* reaction Ir(EtCp)(cod)(g) + 15/2 N2H4(g) → Ir(s) + 15 HCN(g) + 18 H2(g), cod: 1,5-cyclooctadiene: CCSD(T) with measured sublimation enthalpies ΔH(298 K) of reaction 11.45 eV
* reaction Ru(EtCp)2(g) + 14 (CH3)2NNH2(g) → Ru(s) + 14 CH3NCH2(g) + 14 HCN(g) + 23 H2(g): CCSD(T) with measured sublimation enthalpies ΔH(298 K) of reaction 17.65 eV
* reaction Rh(C2H4)2(acac)(g) + 9/2 CH3OH(g) → Rh(s) + Hacac(g) + 9/2 HCHO(g) + 4 CH4(g), Hacac: acetylacetone (enol), acac: acetylacetonate: ωB97M-V with measured sublimation enthalpies (remark: this method missed its lab check) ΔH(298 K) of reaction -0.48 eV
* the reaction MoO2(acac)2(g) + 1/4 O2(g) → Mo(s) + 7/2 CH3CHO(g) + 3 CO(g), acac: acetylacetonate: ωB97M(2) with measured sublimation enthalpies (remark: the same calculation in ωB97M-V missed its lab check) ΔH(298 K) of reaction 3.55 eV